Computed values

## AsGa [F-43m, cubic], Al on Ga's site at the As core of the 30° Shockley partial, Burgers vector 1/6⟨112⟩, line along ⟨110⟩, glide plane (111), core structure: glide set, with its core atoms paired along the line, one defect per 16.0 Å of line
r2SCAN results
remark: this method missed its lab check in Si; only the best place tried, as it's hardly bound or is repelled
defect–dislocation binding energy for q = 0, positive for attraction: 0.02 eV

## GaP [F-43m, cubic], interstitial Zn at the P core of the Lomer edge dislocation, Burgers vector 1/2⟨110⟩, line along ⟨110⟩, glide plane (001), core structure: 5/7 ring, one defect per 15.4 Å of line
HSE06 on r²SCAN geometries results
remark: the same calculation in r2SCAN missed its lab check in Si; may be much too strong, as the cell's other dislocations add to the shear; the crystal between the cell's cores is strongly sheared
defect–dislocation binding energy at E_F = E_V + 0.37 eV, positive for attraction: 0.11 eV
defect–dislocation binding energy at E_F = E_V + 1.59 eV, positive for attraction: 2.62 eV